At the AM05 level, Mg4La4N4S3O (space group Cm) (remark: doubtful: it includes the strain energy of another functional's geometry) shows an E_form of -1.41 eV/atom.